Computed values

When a surface Hf atom (bonded to 4 O and 2 F, and to F of the adsorbate; 1.1 Å below the adsorbate-free surface's top heavy atom) beside intact adsorbed CF4 on fluorinated (001) surface of monoclinic HfO<sub>2</sub> with a bridging F coverage of 7.6 nm⁻² (at a coverage of 0.95/nm²) is calculated with r²SCAN+rVV10 (remark: one of several forms of this termination; the surface is metastable, as it has a lower form), the d<sub>min</sub>(Hf–O) is 1.93 Å, the d<sub>max</sub>(Hf–O) is 2.18 Å, the d<sub>min</sub>(Hf–F) is 2.09 Å, the d<sub>max</sub>(Hf–F) is 2.14 Å and the r(Hf_surf–F_ads) is 2.55 Å.

We ran optB88-vdW//rev-vdW-DF2 on the elementary step CoCl<sub>2</sub>(ads) + H(ads) → CoCl(ads) + HCl(ads) on Si-terminated CoSi<sub>2</sub>(111) at a precoverage of 10.8 H nm⁻² (A = 1.12 nm²) (remark: the same calculation in rev-vdW-DF2 missed its lab check on clean surfaces' barriers; the layer rearranges into a higher form than its reference, and a lower one may exist; the clean surface's value is doubtful; the barrier may be too low, as DFT didn't follow the whole path) and found that its change in apparent activation energy relative to the clean surface, both measured from the gas phase is 0.45 eV.

We ran HSE06 hybrid DFT on the (Ca<sub>Al</sub>–Zr<sub>Al</sub>) defect complex in α-Al<sub>2</sub>O<sub>3</sub> (charge -1, spin 1/2, about C3 symmetry, nucleus: Zr with 6 O at 2.07 to 2.14 Å, part of the defect and with the most spin) (remark: hardly checked against measurements for such a metal; the orbital term is left out, and may be large; the isotropic part lacks core polarization) and found that its axial hyperfine parameter b of ⁹¹Zr (defined by A∥ = a + 2b) is -20.5 MHz.

When Ir(Me-amd)(CO)<sub>2</sub>* → Ir(CH<sub>3</sub>NC(CH<sub>3</sub>)NCH<sub>2</sub>)(CO)<sub>2</sub>* + H* on Ir(111) with 11.2 Al nm⁻² preadsorbed (1.61 nm² cell, Me-amd: N,N'-dimethylacetamidinate) is calculated with harmonic transition-state theory on rev-vdW-DF2 (remark: this method missed its lab check on clean surfaces' barriers; the barrier may be far too high, as the path may not begin at the reactant's lowest pose; the search may have missed a lower arrangement of the layer; only an estimate, as no saddle converged; may be too fast, as any rise to the separated fragments isn't counted), the log10 of the fraction of gas-phase collisions with the surface that lead to reaction at 300 °C is 0.0.

We ran HSE06 hybrid DFT on In on Ge's site next to a vacancy of Ge in diamond-cubic Ge (Fd-3m) (net spin 1 μB at charge -2 and 0 μB at charge -3) (remark: it has rearranged away from the named sites; depends on the cell's size; such energies were too low in their lab check) and found that its vertical PL energy, conduction band electron captured by the defect at q = -2 is 0.18 eV, its vertical photoionization energy for electron emission from charge state -3 is 0.22 eV, its vertical photoluminescence energy for hole capture at charge -3 is 0.57 eV and its vertical hole photoionization energy of the defect in charge state -2 is 0.61 eV.

We ran r²SCAN+rVV10 on S adsorbed on clean Mo(211), coverage 8.3 nm⁻² (cell area 0.97 nm²) (remark: a rebuilt layer, which a real surface needn't reach; r2SCAN+rVV10's magnetism here may be an artefact) and found that its mean net atomic charge (Bader) before modification, surface Mo that gains 2 added S neighbors is -0.04 e, its mean Bader charge of surface Mo bonded to 2 added S, after modification is 0.36 e, its mean interatomic distance, prior to modification, along the Mo–Mo back bonds that stay intact, for surface Mo binding 2 added S is 2.685 Å and its mean interatomic distance along intact Mo–Mo back bonds in the modified surface, for surface Mo binding 2 added S is 2.730 Å.

When the (Se<sub>Si</sub>–Te<sub>Si</sub>) defect complex in diamond cubic Si (Fd-3m, no. 227) (charge +1, spin 1/2, about C3v symmetry, nucleus: Si with 4 Si at 2.35 to 2.36 Å, 3.87 Å from the atom with the most spin, mean of 3 alike) is calculated with PBEsol on HSE06 geometries (remark: probably depends on the cell's size; sensitive to the k-mesh), the site spin magnetisation (Voronoi-cell integration) is 0.009 electrons.

We ran rev-vdW-DF2 on Ru(dmbd)(CO)3 adsorbed on Al-terminated RuAl(100) precovered with 22.3 Ru per nm² (1.61 nm² cell, dmbd: 2,3-dimethylbutadiene) (remark: an adsorbed state may be short-lived; it may split as it lands; the search may have missed a lower arrangement of the layer) and found that its longest Ru–C bond in the adsorbed species is 2.27 Å and its longest C–O bond in the adsorbed species is 1.30 Å.

When the reaction Rh(Cp)* + H* → Rh* + CpH* on Rh(211) is calculated with harmonic transition-state theory on optB88-vdW//rev-vdW-DF2 (remark: the same calculation in rev-vdW-DF2 missed its lab check on barriers; an adsorbate's ring lies on the surface, and has nearly left its metal; only an estimate, as no saddle converged), the log10 of the forward rate constant in site⁻¹ s⁻¹ at 200 °C and unit coverages is 3.4, the log10 of the forward rate constant in site⁻¹ s⁻¹ at 300 °C and unit coverages is 5.0 and the log10 of the forward rate constant in site⁻¹ s⁻¹ at 400 °C and unit coverages is 6.2.

We ran r²SCAN+rVV10//rev-vdW-DF2 on CH<sub>3</sub>C(C)NCCH<sub>2</sub>(ads) → CH<sub>3</sub>CC(ads) + CH<sub>2</sub>CN(ads) on η2-phase CuAl(001), Al/Cu-terminated, Miller indices referred to axes b < c < a (remark: the same calculation in rev-vdW-DF2 missed its lab check) and found that its E<sub>a</sub> from the adsorbed reactant is 1.47 eV.

When an O atom (bonded to 1 H at 0.96 Å, 1 Zn at 2.01 Å and 2 In at 2.21 to 2.46 Å; bonded to the added H; 2.0 Å into the amorphous InGaZnO4 from the interface) at an O vacancy with added H (charge +3; 1.6 Å into the amorphous InGaZnO4 from the interface) in a stack of amorphous Al2O3 on amorphous InGaZnO4 is calculated with PBEsol ΔSCF on HSE06 geometries (remark: atoms' shifts narrowly missed their lab check; one small model of the interface; includes a wider rearrangement of the stack; an unsure alignment; atoms move off their sites; the passivant doesn't stay bonded at the defect), the defect-induced shift in the O 1s binding energy of the same atom is 2.95 eV, the initial-state O 1s binding energy shift relative to the same atom in the defect-free structure is 2.33 eV and the O 1s chemical shift due to final-state effects, relative to the same atom in the defect-free system is 0.62 eV.

We ran rev-vdW-DF2 on an ordered monolayer of the carboxylic acid C9H18O2 (R-COOH → RCOO* + H*, R = octyl, H* on a surface anion) on adsorbate-free GaN(10-10) (areal density 4.06 nm⁻², 2-molecule supercell) (remark: not checked against measurements) and found that its ΔE<sub>rxn</sub> per molecule (vs uncoated surface + gas, negative if favourable) is -3.64 eV and its reaction energy per unit area relative to the uncoated surface and gas-phase molecules (negative = favorable) is -14.8 eV/nm².

When Al(CH3)2Cp adsorbed on Al-terminated NiAl(100) is calculated with detailed balance with unit sticking on r²SCAN+rVV10//rev-vdW-DF2 (remark: the same calculation in rev-vdW-DF2 missed its lab check on binding energies; an adsorbate's ring lies on the surface, and has nearly left its metal), the log10 k<sub>des</sub> (s⁻¹) at 200 °C is -9.8, the log10 k<sub>des</sub> (s⁻¹) at 300 °C is -4.6 and the log10 k<sub>des</sub> (s⁻¹) at 400 °C is -0.9.

When W<sub>Ti</sub> in tetragonal SrTiO<sub>3</sub> (I4/mcm, no. 140) (charge +1, spin 1/2, about C1 symmetry, nucleus: Ti with 6 O at 1.88 to 2.03 Å, 3.95 Å from the atom with the most spin) is calculated with r²SCAN on HSE06 geometries (remark: hardly checked against measurements for such a metal; some of the distortion may be the host's own; the orbital term is left out, and may be large; in a test radical the isotropic part was over 25% off the all-electron value), the ⁴⁷Ti anisotropic hyperfine coupling b (A∥ = a + 2b) is 1.21 MHz.

We ran LAK on r²SCAN geometries on a Ga atom (bonded to 4 O; 3.58 Å from the defect) at interstitial H (charge +1; as a hydroxyl; nearest metals Zn at 2.4 Å, In at 2.6 Å, Zn at 2.8 Å, Ga at 3.2 Å and Ga at 3.4 Å) in amorphous 3:2:1 indium-gallium-zinc oxide (remark: such values missed their lab check; a learned potential made the glass) and found that its ⁷¹Ga quadrupolar coupling constant C_Q is 22.2 MHz.

We ran DFT (PBEsol) on H diffusion in bulk hcp Ti (remark: the same calculation in r2SCAN missed its lab check) and found that its interstitial H hop barrier is 0.54 eV.